Simulation summary

fluorinated (-111) facet of m-HfO2 carrying 18.3 F per square nanometre, ligand transfer F* + Ga(NMe2)3 → NMe2* + GaF(NMe2)2, which hands NMe2 to a top Hf atom (originally bonded to 5 F and 3 O), 1.31 nm² surface cell by RPBE//r²SCAN+rVV10 (remark: not checked against measurements; the starting site has a lower form; the surface is metastable, as it has a lower form) -> adsorption energy before reaction (negative if bound) 0.64 eV, reaction energy ΔE = E(separated products) − E(separated reactants) 0.57 eV, ΔE_rxn (separated reactants → adsorbed products, before desorption) -0.45 eV, E_des(product) 1.02 eV, reaction energy ΔE = E(separated products) − E(separated reactants), lowest-energy surface structure found 0.39 eV
perovskite polymorph of LaAlO3, (001) thin film, +3% in-plane biaxial strain, Imma symmetry by PBEsol (remark: not checked against measurements) -> calculated band gap 3.42 eV
clean Ru(0001), full inhibitor layer of 1,2,4-triazole (bound by triazole → C2H3N3*), 3.8 molecules per nm² in a 1.57 nm² surface cell by rev-vdW-DF2//r²SCAN+rVV10 (remark: r2SCAN+rVV10 missed its lab check on layers' densities and losses) -> total reaction energy of the layer divided by its number of molecules -2.90 eV, re-adsorption reaction energy of the least strongly bound molecule -2.91 eV
bare TiN(100) slab, reaction [C2H6N]* + RuCp2 → C5H5* + [C2H6N]Ru(C5H5) (RuCp2 = bis(cyclopentadienyl)ruthenium) at a full inhibitor layer of bis(dimethylamino)dimethylsilane (bound by SiMe2(NMe2)2 → SiC4H12N* + C2H6N*; 1.1 per nm²), less one molecule per cell,, cell footprint 1.78 nm², gas pressure set to 10 Pa by transition-state theory on r²SCAN+rVV10 (remark: not checked against measurements; from a constrained structure, not a true saddle; the final products' energy is unknown; with estimated vibrations) -> log10 of net reaction events per site per second at 150 °C, disregarding competing reactions -40.3, log10 of net reaction events per site per second at 250 °C, disregarding competing reactions -32.6, log10 of net reaction events per site per second at 350 °C, disregarding competing reactions -27.3